DFT results

Task: estimate the transition-state theory on HSE06-D3(BJ)//r2SCAN+rVV10 result for the reaction [C6H5O]* + Hf(NMe2)4 → NMe2* + [C6H5O]Hf(NMe2)3 (Hf(NMe2)4 = tetrakis(dimethylamido)hafnium) at a full inhibitor layer of phenol (bound by phenol → C6H5O* + H*; 1.7 per nm²), less one molecule per cell, on NH₂/NH-terminated amorphous Si₃N₄ (4.3 NH₂/nm², 4.3 NH/nm²) (lateral cell area 1.16 nm², under 10 Pa of gas) (remark: not checked against measurements; from a constrained structure, not a true saddle; its edge-sharing tetrahedra may be unusually reactive; one patch of a glass that a learned potential made; the slab has a lower form; with estimated vibrations).
Answer: log10 of the rate constant from the adsorbed state in s⁻¹ at 250 °C -0.5